With HISS, we obtain for near-interfacial V_O defect with one Se atom added, a-SiO2 on a-InGaZnO4 (1.3 Å into the amorphous InGaZnO4 from interface 1) (remark: one site in one model; a metastable level in HSE06; the glass itself may hold the carrier; the passivant doesn't stay bonded at the defect; includes a wider rearrangement of the stack; an unsure charge correction; the same calculation in HSE06 missed its lab check) an Et − Ev (+6/+5), a-InGaZnO4 of 2.71 eV and an Et − Ev (+5/+4), a-InGaZnO4 of 0.91 eV.
With TASK, we obtain for substitutional Cu on an Ga site with added H near the amorphous Al2O3/amorphous InGaZnO4 interface (1.9 Å into the amorphous InGaZnO4 from interface 1) (remark: one site in one model; one charge is only metastable; the glass itself may hold the carrier; includes a wider rearrangement of the stack; its depth differs with its charge; not checked against measurements) an Et − Ev (+2/+1), a-InGaZnO4 of -0.85 eV.
Calculations on substitutional Sn on an Ga site with added F near the amorphous HfO2/amorphous InGaZnO4 interface (1.1 Å into the amorphous InGaZnO4 from interface 1) with TASK (remark: one site in one model; the glass itself may hold the carrier; the passivant doesn't stay bonded at the defect; includes a wider rearrangement of the stack; involves a charge at which the stack's own anions bond to each other; the same calculation in HSE06 missed its lab check) yield an Et − Ev (+2/0), a-InGaZnO4 of 0.64 eV.